DFT results

Q: What does rev-vdW-DF2 give for Lu2Br5 [P21/m] (-1.5% uniaxial strain along [010]) (remark: doubtful: the average over energy may be far from the value at the Fermi level itself, and can even change the other way)?
A: The DOS near EF (about ±0.4 eV) is 0.361 states/eV per atom.

Q: What does HISS give for Mn4Rh4CoIr3Si4 [P-43m]?
A: The DOS near EF (about ±0.4 eV) is 0.145 states/eV per atom, the spin polarisation near the Fermi level is 80.45 % and the maximum atom-resolved spin moment is 4.090 μB.

Q: What does hybrid DFT (HSE06) give for NbTi2Si3C6 [P3m1]?
A: The DOS near EF (about ±0.4 eV) is 0.195 states/eV per atom.

Task: estimate the DFT (r2SCAN) result for Zn8Se5STe2 [F222].
Answer: DOS near EF (about ±0.4 eV) 0.261 states/eV per atom

Task: estimate the AM05 result for Ta15Ru [Pm-3m] (at 10 GPa).
Answer: DOS near EF (about ±0.4 eV) 1.113 states/eV per atom

Q: What does DFT (r2SCAN) give for Nb3VAu2 [Pm]?
A: The DOS near EF (about ±0.4 eV) is 0.680 states/eV per atom.

Q: What does DFT (r2SCAN) give for CoRh6Ni [I4/mmm] (on the lattice of CoRh6Pt)?
A: The DOS near EF (about ±0.4 eV) is 1.272 states/eV per atom, the spin polarisation near the Fermi level is -14.88 % and the maximum atom-resolved spin moment is 2.223 μB.

Task: estimate the DFT (r2SCAN) result for LaRh6Ge4 [P-6m2].
Answer: DOS near EF (about ±0.4 eV) 0.391 states/eV per atom

Q: What does r²SCAN+rVV10 give for ZrPt3Se5Te3 [P3m1]?
A: The DOS near EF (about ±0.4 eV) is 0.293 states/eV per atom.

Q: What does DFT (PBEsol) give for PdSn3 [Cmce] (+2% biaxial strain in the (100) plane)?
A: The DOS near EF (about ±0.4 eV) is 0.374 states/eV per atom and the average of the two in-plane principal stresses (tension taken as positive) is 2.990 GPa.

Q: What does hybrid DFT (HSE06) give for Ru4Rh2NiAl7 [C2/m]?
A: The DOS near EF (about ±0.4 eV) is 0.198 states/eV per atom.

Q: What does SOGGA give for Fe2Pt3Ni7 [C2/m]?
A: The DOS near EF (about ±0.4 eV) is 1.118 states/eV per atom, the spin polarisation near the Fermi level is -47.79 % and the maximum atom-resolved spin moment is 2.981 μB.

Task: estimate the DFT (r2SCAN) result for PtNiSi2 [Pm] (+1.6% biaxial strain in the (001) plane, other dimensions held).
Answer: DOS near EF (about ±0.4 eV) 0.275 states/eV per atom, strain energy 8.645 meV per atom and average of the two in-plane principal stresses (tension taken as positive) 6.229 GPa

Q: What does hybrid DFT (HSE06) give for Y4Ir7Pb6 [Im-3m] (+0.5% uniaxial strain along [001])?
A: The DOS near EF (about ±0.4 eV) is 0.296 states/eV per atom, the strain energy is 0.344 meV per atom and the uniaxial stress σ (positive in tension) is 1.055 GPa.

Task: estimate the v2-sregTM result for In3Al4P4Bi3 [R3m].
Answer: DOS near EF (about ±0.4 eV) 0.282 states/eV per atom

Task: estimate the r²SCAN+SOC result for Ta6W5Nb [Immm] (-1.5% biaxial strain in the (001) plane).
Answer: DOS near EF (about ±0.4 eV) 0.841 states/eV per atom

Q: What does LDA (VWN) give for NbSe2 [Pa-3]?
A: The DOS near EF (about ±0.4 eV) is 1.135 states/eV per atom.

Q: What does hybrid DFT (HSE06) give for NbW3Se5Te3 [P3m1] (+1.5% uniaxial strain along [0001])?
A: The DOS near EF (about ±0.4 eV) is 0.203 states/eV per atom.

Task: estimate the WC result for TaAg2Al2Ge [I4/mmm] (on the lattice of TaNi2Al2Ge).
Answer: DOS near EF (about ±0.4 eV) 0.466 states/eV per atom

Task: estimate the vdW-DF3-opt1 result for PdPtCu4Zn6 [I4/mmm].
Answer: DOS near EF (about ±0.4 eV) 0.301 states/eV per atom

Task: estimate the DFT (r2SCAN) result for Fe2Rh5Cu [I4/mmm].
Answer: DOS near EF (about ±0.4 eV) 1.083 states/eV per atom and maximum atom-resolved spin moment 3.289 μB

Q: What does hybrid DFT (HSE06) give for TaPt6Pb [Amm2] (+1% biaxial strain in the (100) plane, other dimensions held)?
A: The DOS near EF (about ±0.4 eV) is 0.372 states/eV per atom.

Q: What does rMS-RPBEl give for HfTiTl4Al6 [Amm2]?
A: The DOS near EF (about ±0.4 eV) is 0.467 states/eV per atom.

Task: estimate the r²SCAN+SOC result for ZnLa5S8 [I-4].
Answer: DOS near EF (about ±0.4 eV) 0.230 states/eV per atom

Task: estimate the DFT (PBEsol) result for BaCa3Pt6Cu2 [R3m].
Answer: DOS near EF (about ±0.4 eV) 0.476 states/eV per atom

Task: estimate the DFT (PBEsol) result for Co3NiIn12 [Amm2] (at 6 GPa).
Answer: DOS near EF (about ±0.4 eV) 0.390 states/eV per atom

Task: estimate the DFT (PBEsol) result for Cu2ZnGeS4 [Ama2] (+1.5% biaxial strain in the (100) plane, other dimensions held).
Answer: DOS near EF (about ±0.4 eV) 0.325 states/eV per atom, strain energy 3.792 meV per atom and average of the two in-plane principal stresses (tension taken as positive) 2.292 GPa

Task: estimate the r²SCAN+rVV10+SOC result for CaY2Au2AgIn3 [Imm2].
Answer: DOS near EF (about ±0.4 eV) 0.401 states/eV per atom

Q: What does SG4 give for Ba7Sb3N2 [I4/mmm] (at 4.5 GPa)?
A: The DOS near EF (about ±0.4 eV) is 0.421 states/eV per atom.

Task: estimate the DFT-LDA result for TaVO4 [Pmc21].
Answer: DOS near EF (about ±0.4 eV) 0.524 states/eV per atom, spin polarisation near the Fermi level 88.07 % and maximum atom-resolved spin moment 1.697 μB

Q: What does mBEEF give for ZrSn3S5Te3 [P3m1]?
A: The DOS near EF (about ±0.4 eV) is 0.225 states/eV per atom.

Q: What does AM05 give for ScAuSn [Pnma]?
A: The DOS near EF (about ±0.4 eV) is 0.596 states/eV per atom.